Computed values

When a neutral sulfur vacancy defect in rock-salt CdS (space group Fm-3m) (32-atom host supercell, S-rich regime) is calculated with r2SCAN, the formation enthalpy is 3.04 eV. We ran r2SCAN on the (110) surface plane of Pb2MgSeTe2 (space group I4mm) (slab thickness = 12.6 Å) and found that its EA is 3.69 eV.